Calculated properties

[rev-vdW-DF2//r2SCAN+rVV10] bare TiN(100), RuO4 adsorbed on a full inhibitor layer of diethyl sulfide (bound by Et2S → C2H5S* + C2H5*; 2.2 per nm²), 1.78 nm² cell (remark: not checked against measurements; its electronic state is in doubt): ΔE_ads for the molecularly adsorbed state (negative = stable) = -4.50 eV
[optB88-vdW//r2SCAN+rVV10] amorphous SiO2 with 4.1 OH per nm², H2O adsorbed on a full inhibitor layer of (dimethylamino)dimethyl(octyl)silane (bound by SiMe2(nOct)(NMe2) + H* → SiC10H23* + C2H7N; 2.8 per nm²), 1.45 nm² cell (remark: r2SCAN+rVV10 missed its lab check on layers' densities and losses; one patch of a glass that a learned potential made; the reference surface relaxed to a lower form; the slab has a lower form): ΔE_ads for the molecularly adsorbed state (negative = stable) = -0.41 eV
[HSE06-D3(BJ)//r2SCAN+rVV10] a-HfO₂ (6.7 OH/nm²), (cyclopentadienyl)tris(dimethylamido)zirconium adsorbed on a full inhibitor layer of aniline (bound by aniline + OH* → C6H6N* + H2O; 4.2 per nm²), less one molecule per cell,, 1.19 nm² cell (remark: not checked against measurements; one patch of a glass that a learned potential made): ΔE_ads for the molecularly adsorbed state (negative = stable) = -0.87 eV
[rev-vdW-DF2//r2SCAN+rVV10] W (110), bare, MoCl5 adsorbed on a full inhibitor layer of FC6H4NH2 (bound by FC6H4NH2 → C6H5NF* + ½ H2; 2.7 per nm²), 1.48 nm² cell (remark: not checked against measurements; it binds more strongly between the inhibitors; the adsorbed precursor is ionized, so this holds only at about one per cell): ΔE_ads for the molecularly adsorbed state (negative = stable) = -1.41 eV